Calculated properties

Compound  Space group  System  Functional  Remark  Result
orthorhombic ordered Hf0.5Zr0.5O2  Cmmm  Zr_i defect, at the allowed chemical potentials that minimize its formation energy  r²SCAN with HSE06 band edges  further charges may be stable  formation energy in the -2 charge state with the Fermi level at the valence band maximum 13.18 eV; formation energy in the -3 charge state with the Fermi level at the valence band maximum 18.17 eV; formation energy in the -4 charge state with the Fermi level at the valence band maximum 23.15 eV
tetragonal ScRhAu2  P4/mmm  (001) face, outermost layer ScRh, subsurface 2 Au and, on the other side, outermost layer 2 Au, subsurface ScRh  r2SCAN meta-GGA  -  mean E_surf 1.75 J/m2; tensile surface stress averaged over both faces and all in-plane directions 2.2 N/m
tetragonal InO  I4/mmm  N_O defect  r²SCAN with HSE06 band edges  further charges may be stable  no. of unpaired e⁻ (charge 0) 1; no. of unpaired e⁻ (charge -1) 0.00
Ca0.65Sr0.35MoO4  I4_1/a  random solid solution  r2SCAN meta-GGA  -  enthalpy of mixing 5.4 meV atom⁻¹; regular solution parameter Ω 0.143 eV per shared site; theoretical density 4.43 g/cm³; relative volume of mixing ΔV_mix/V_Vegard 0.1 %